GGA-PBEsol gives Pa₄ZrN₅ [#87] a crystal density of 12.74 g/cm^3, an energy above the convex hull of competing phases of 11 meV per atom and a DOS at the Fermi level of 0.56 per eV per atom.